(HF)(H2S)(HOCl) by counterpoise-corrected MP2/CBS with CCSD(T) correction for pairs → share of the interaction beyond pairs 17.0 %
(HF)2(H2S) by counterpoise-corrected MP2/CBS with CCSD(T) correction for pairs → share of the interaction beyond pairs 18.3 %